* cubic NbPtIr4 in F-43m, #216: PET-OMat-S (machine-learned potential) speed of sound (longitudinal, polycrystalline) 4.697 km s⁻¹, transverse wave speed cT in a polycrystalline solid 2.326 km s⁻¹, Debye temperature derived from elastic moduli 307.9 K
* Y3ScO in Pm-3m: MACE-MPA-0 (machine-learned potential) speed of sound (longitudinal, polycrystalline) 5.231 km s⁻¹, transverse wave speed cT in a polycrystalline solid 3.090 km s⁻¹, Debye temperature derived from elastic moduli 356.1 K
* cubic Sc3BSn in Pm-3m, #221: DFT-PBEsol speed of sound (longitudinal, polycrystalline) 6.432 km s⁻¹, transverse wave speed cT in a polycrystalline solid 4.029 km s⁻¹, Debye temperature derived from elastic moduli 490.6 K
* tetragonal MgCdHg2Te4 in P-42m, #111: DFT (LDA) speed of sound (longitudinal, polycrystalline) 3.142 km s⁻¹, transverse wave speed cT in a polycrystalline solid 1.402 km s⁻¹, Debye temperature derived from elastic moduli 146.4 K
* monoclinic In5GaAlAsSb6 in Cm, #8: DFT-PBEsol speed of sound (longitudinal, polycrystalline) 3.760 km s⁻¹, transverse wave speed cT in a polycrystalline solid 2.065 km s⁻¹, Debye temperature derived from elastic moduli 216.3 K
* orthorhombic AgHgSc2Au4Si4 in Imm2, #44: DFT-PBEsol speed of sound (longitudinal, polycrystalline) 3.953 km s⁻¹, transverse wave speed cT in a polycrystalline solid 1.862 km s⁻¹, Debye temperature derived from elastic moduli 240.7 K
* fluorite-type PtSn2: PET-OMAD-S (machine-learned potential) speed of sound (longitudinal, polycrystalline) 3.230 km s⁻¹, transverse wave speed cT in a polycrystalline solid 1.156 km s⁻¹, Debye temperature derived from elastic moduli 138.8 K
* cubic LiYAuAl in F-43m, #216: PET-OMat-S (machine-learned potential) speed of sound (longitudinal, polycrystalline) 4.342 km s⁻¹, transverse wave speed cT in a polycrystalline solid 2.332 km s⁻¹, Debye temperature derived from elastic moduli 292.0 K
* La6P4SeS in C2/m: DFT-PBEsol speed of sound (longitudinal, polycrystalline) 5.003 km s⁻¹, transverse wave speed cT in a polycrystalline solid 2.846 km s⁻¹, Debye temperature derived from elastic moduli 316.0 K
* monoclinic InAlBP3 in Cm, #8: DFT-PBEsol speed of sound (longitudinal, polycrystalline) 6.712 km s⁻¹, transverse wave speed cT in a polycrystalline solid 3.819 km s⁻¹, Debye temperature derived from elastic moduli 478.8 K
* cubic MgHfAgZn in F-43m, #216: PET-OMat-S (machine-learned potential) speed of sound (longitudinal, polycrystalline) 4.069 km s⁻¹, transverse wave speed cT in a polycrystalline solid 2.145 km s⁻¹, Debye temperature derived from elastic moduli 271.0 K
* MgBe2ZnSeS3 in Cm: DFT-PBEsol speed of sound (longitudinal, polycrystalline) 6.156 km s⁻¹, transverse wave speed cT in a polycrystalline solid 3.305 km s⁻¹, Debye temperature derived from elastic moduli 419.1 K
* cubic Ca6Pb2NF in Fm-3m, #225: DFT-PBEsol speed of sound (longitudinal, polycrystalline) 4.478 km s⁻¹, transverse wave speed cT in a polycrystalline solid 2.812 km s⁻¹, Debye temperature derived from elastic moduli 323.1 K
* cubic SrAl2Y in Fm-3m, #225: PET-OMat-S (machine-learned potential) speed of sound (longitudinal, polycrystalline) 4.558 km s⁻¹, transverse wave speed cT in a polycrystalline solid 2.551 km s⁻¹, Debye temperature derived from elastic moduli 283.4 K
* monoclinic Cd5NiO6 in C2/m, #12: DFT-PBEsol speed of sound (longitudinal, polycrystalline) 5.156 km s⁻¹, transverse wave speed cT in a polycrystalline solid 2.449 km s⁻¹, Debye temperature derived from elastic moduli 356.1 K
* NiSbTe in Pmn21: DFT-PBEsol speed of sound (longitudinal, polycrystalline) 4.314 km s⁻¹, transverse wave speed cT in a polycrystalline solid 2.254 km s⁻¹, Debye temperature derived from elastic moduli 270.7 K